Zn2SnGeP4 in I-4; r²SCAN+SOC; undoped conductivity over relaxation time (900 K) 0.0023 ×10¹⁸ per Ω m s
cubic dicalcium stannide; DFT-r2SCAN; strongest infrared line 148 cm-1; strongest infrared line's intensity 710 km/mol; total infrared intensity 710 km/mol; highest polar longitudinal frequency 182 cm-1
Zn3In2Se6 in R3; DFT-r2SCAN; powder d 21.8 pm/V; largest d with pump and harmonic polarised alike 49.7 pm/V; Miller ratio 0.118 pm/V
HfGeTe4 in Cmc2_1, free holes; HSE06+SOC; highest power factor over relaxation time (300 K) 3.7 ×10¹⁰ W/(m K² s); highest power factor over relaxation time (600 K) 10 ×10¹⁰ W/(m K² s); highest power factor over relaxation time (900 K) 18 ×10¹⁰ W/(m K² s)